Computed values

formula & space group & case & functional & remark & result \\
\hline
trigonal MgPb2Se3 & P-3m1 & - & DFT-r2SCAN & - & volume 26.5 Å^3/atom \\
orthorhombic HfTiNbSi6(1 1 0) surface & Imm2 & d_slab = 6.9 Å & DFT-PBEsol & - & surface energy per unit area 1.72 J m⁻² \\
trigonal Mg3Nb6O11 & P-3m1 & - & r²SCAN0 & - & calculated maximum gap around the Fermi energy 2.180 eV; calculated energy gap between occupied and unoccupied states 2.180 eV \\
BaPbI & R-3m & sheet, 1 layer & DFT (LDA) & doubtful & work function Φ 4.89 eV \\
tetragonal Ti2Mn8AlGa & P-4m2 & - & DFT-r2SCAN & - & volume 12.1 Å^3/atom \\
ScHf2Si2 & P4/mbm & (100) surface, 14.0 Å film & DFT-PBEsol & - & density of states N(E) averaged over approximately E_F ± 0.2 eV 1.063 states/eV per atom \\
orthorhombic Fe4PtPd3 & Cmmm & neutral Pd antisite on the Fe site, 32-atom simulation cell, with respect to the elemental phases & PET-OMat-S (machine-learned potential) & - & energy of formation -0.04 eV \\
monoclinic Ca2Bi3(1 0 0) surface & C2/m & d_slab = 12.0 Å & DFT-PBEsol & - & density of states N(E) averaged over approximately E_F ± 0.2 eV 0.563 states/eV per atom \\
tetragonal NiAuIn4 & P4/mmm & neutral missing In atom, 24-atom simulation cell, with respect to the elemental phases & SevenNet-0 (machine-learned potential) & - & energy of formation 0.91 eV \\
orthorhombic TaNb2Mo3 & Cmmm & - & BLYP & - & density of states N(E) averaged over approximately E_F ± 0.2 eV 0.648 states/eV per atom \\
trigonal SiBi4Te7 & P-3m1 & - & DSH & - & calculated maximum gap around the Fermi energy 0.798 eV; calculated energy gap between occupied and unoccupied states 0.798 eV \\
monoclinic ZrTaW2C4 & P2_1/m & - & DFT-r2SCAN & - & unit cell dimension a 6.289 Å; b-axis lattice constant 3.136 Å; c-axis lattice parameter 9.520 Å; ρ 12.77 g/cm³; average nearest-neighbour interatomic distance 2.181 Å; angle between the a and c axes of the conventional cell 107.6 deg \\